Calculated properties

LDA on r2SCAN+rVV10 geometries run on free-standing (111) slab of monoclinic (P21/c) ZrO2 with 5 cation layers, 2×1 surface cell, no adsorbates (remark: not checked against measurements) finished: surface energy σ (mean of both faces) = 1.52 J/m², total energy relative to the bulk m-phase (P21/c) = 468.2 meV per cation, magnitude of the vacuum-level step across the film = 0.00 eV
PBEsol on r2SCAN+rVV10 geometries run on free-standing (001) slab of tetragonal (P42/nmc) HfO2 with 6 cation layers, -3% biaxially strained bare slab, indexed to a 3.6 × 3.6 × 5.2 Å cell (remark: not checked against measurements) finished: surface energy σ (mean of both faces, relative to the equally strained crystal) = 1.34 J/m², E − E_bulk(monoclinic P21/c, unstrained) = 586.5 meV per cation, energy of the equally strained parent crystal relative to the unstrained bulk monoclinic (P21/c) phase = 253.1 meV per cation, magnitude of the vacuum-level step across the film = 0.00 eV